{"compound": "P3221 SiO2(01-11) on I4/mmm Ca4Bi2O(001)", "method": "r2SCAN+rVV10 with HSE06 band edges", "valence band offset of the film with respect to the substrate [eV]": -5.56, "conduction band offset of the film with respect to the substrate [eV]": 1.38}
{"compound": "Mg(10-11)/BaSb2O6(11-20), coincidence cell 3", "method": "r2SCAN+rVV10", "smallest cross-interface atomic separation [Å]": 1.90, "interface dipole potential step ΔV [eV]": -0.150}
{"compound": "Nb3Ni on amorphous SiO2", "method": "r2SCAN with HSE06 band edges", "remark": "a learned potential made the glass; doubtful", "hole barrier height [eV]": 5.25}
{"compound": "MgSe0.8125S0.1875–InP0.375As0.625 heterointerface, strained to Zn0.125Mg0.875Se (110)", "method": "HSE06+SOC", "remark": "this method failed a lab check: barrier for electrons", "conduction band offset of the second layer with respect to the first layer [eV]": -0.971}
{"compound": "As(0001)/LuMg(110)", "method": "r2SCAN+rVV10", "work of separation per unit area [J m-2]": 1.94, "smallest cross-interface atomic separation [Å]": 2.51, "ΔΦ (film relative to the substrate) [eV]": 0.419}
{"compound": "BaSnO3(100)/cubic BN(100)", "method": "r2SCAN+rVV10", "work of separation per unit area [J m-2]": 2.65, "smallest cross-interface atomic separation [Å]": 1.37, "interface dipole potential step ΔV [eV]": 0.140}
{"compound": "P63/mmc TlInS2(10-12) on Fd-3m Si(110)", "method": "r2SCAN+rVV10", "work of separation per unit area [J m-2]": 1.33, "smallest cross-interface atomic separation [Å]": 2.11, "interface dipole potential step ΔV [eV]": 0.0948}
{"compound": "Co2FeGa(110)/ZnSiAs2(110)", "method": "r2SCAN+rVV10 with HSE06 band edges", "remark": "this method failed a lab check: a barrier's change between two metals on one substrate", "electron barrier height [eV]": 0.685, "hole barrier height [eV]": 1.01}
{"compound": "Pt3La/a-ZrO2", "method": "r2SCAN with HSE06 band edges", "remark": "a learned potential made the glass; doubtful", "hole barrier height [eV]": 3.68}
{"compound": "single-layer WSSe (S side down)/In(001) interface", "method": "r2SCAN+rVV10 with HSE06 band edges", "remark": "this method failed a lab check: a barrier's change between two contacts, against spectra", "electron barrier height [eV]": 0.370, "hole barrier height [eV]": 1.56}
{"compound": "Ag(100)/BaSe(100)", "method": "r2SCAN+rVV10", "remark": "this method failed a lab check: work of separation", "work of separation per unit area [J m-2]": 0.742}
{"compound": "amorphous SiO2–HfO2 dielectric stack incorporating a layer of Cs–Pa–O with cation fractions of 75% Cs and 25% Pa", "method": "r²SCAN", "remark": "a learned potential made the glass", "added thickness [Å]": 3.81, "relative energy per cation (crystalline oxide = 0) [eV]": -1.34}